{"formula": "CoSi2 (cobalt disilicide)", "sg": "Fm-3m", "case": "Ru_{Si} center", "xc": "PBEsol + defect scattering theory", "remark": "not checked against measurements", "specific residual resistivity (dilute limit) [μΩ cm per at.%]": 22.8}
{"formula": "TiSi2 (titanium disilicide)", "sg": "Cmcm", "case": "substitutional Pt (Pt_Ti) in the off-centre configuration", "xc": "LAK + defect scattering theory", "remark": "not checked against measurements", "direction-averaged residual resistivity per atomic percent in the dilute limit [μΩ cm per at.%]": 119}